Calculated properties

According to r2SCAN, a Ga atom (bonded to 5 O; 3.59 Å from the defect) at an O vacancy holding one H (charge +1; as H on metal; the missing O was bonded to 1 Ga and 3 Zn; nearest metals Ga at 1.7 Å, Zn at 2.0 Å, Zn at 2.3 Å, Zn at 2.6 Å and Ga at 3.8 Å) in reduced-density amorphous InGaZnO4 (ρ = 4.75 g cm⁻³) (remark: not checked against measurements; a learned potential made the glass; without the cell's charged background, about 0.2 eV higher per unit of positive charge; with the core hole its sign may differ) has a Ga 1s binding energy shift in the initial-state approximation, relative to the Ga mean in the pristine film of -0.31 eV and a Ga 1s BE shift (initial state only, same atom, defective minus pristine) of 0.16 eV.